When extra H atom at an interstitial site near the amorphous HfO$_2$/amorphous In$_2$O$_3$ interface (0.9 Å into the amorphous HfO2 from interface 2, bonded to 1 O at charge +1, bonded to 2 In at charge -1) is calculated with HISS (remark: one site in one model; one charge is only metastable; not converged with the cell's size; the same calculation in HSE06 missed its lab check), the transition level above valence band of amorphous In2O3 (+1/-1) is 4.53 eV.